First-principles data

At the DFT-PBEsol level, V2Pt3Zn in P4/mmm (remark: without LO-TO splitting) shows an ω_max(Γ) of 310 cm^-1. At the DFT-HSE06 level, Bi3 P1 S2 in No. 71 shows a formation energy of 0.0 eV per atom. At the DFT-PBEsol level, MgScSn2 in P4/mmm (remark: doubtful) shows an average Fermi velocity of 6.067 10⁵ m/s. According to DFT-PBEsol, sodium gold tin selenide (NaAuSnSe2) in No. 13 has a wavenumber of the lowest-lying optical phonon at the Brillouin zone centre (negative if imaginary) of 39.35 cm^-1. At the DFT-r2SCAN level, Zn2TiO4 in Pbam (on the lattice of Zn2HfO4) shows a computed minimum vertical band gap of 2.513 eV. Experiment gives unstrained Zn2TiO4 (cubic inverse spinel, Fd-3m) an optical gap of 3.44 eV (direct Tauc plot, phase assigned within multiphase powder, diffuse reflectance Tauc plot). At the WC level, WFe2Ni intermetallic in No. 123 shows a DOS within ~0.2 eV of EF of 0.712 states/eV per atom, an average Fermi velocity of 2.892 10⁵ m/s, a near-EF spin polarization of -51.46 % and a largest atomic spin magnetic moment of 1.127 Bohr magnetons. According to r2SCAN+D3(BJ), hafnium titanium telluride (HfTi2Te6) in No. 162 (-3% biaxial strain parallel to (0001)) (remark: doubtful) has an E(ε) − E(0) of 15.51 meV per atom. According to DFT-r2SCAN, Cl2 I4 K2 Ti1 in No. 12 (lattice parameters set to K2HfCl2I4 values) (remark: without LO-TO splitting) has an ω_max(Γ) of 359 cm^-1. According to DFT-PBEsol, magnesium mercury oxide (Mg5HgO6) in No. 12 has a static k value of 18. At the DFT-r2SCAN level, barium zinc silver germanide (BaZnAgGe2) in No. 119 shows a formation energy of -0.4 eV per atom. According to optB88-vdW, hafnium zirconium nitride (HfZrN2) in No. 164 has a computed Eg of 0.0 eV. At the PBEsol+DMFT level, lanthanum molybdenum gallium carbide (LaMo2Ga2C) in No. 123 shows a largest persistent d-electron local moment in the paramagnet of 0.184 Bohr magnetons, a largest instantaneous d-shell magnetic moment of 1.762 Bohr magnetons and a quasi-particle mass in units of the bare band mass of 1.159.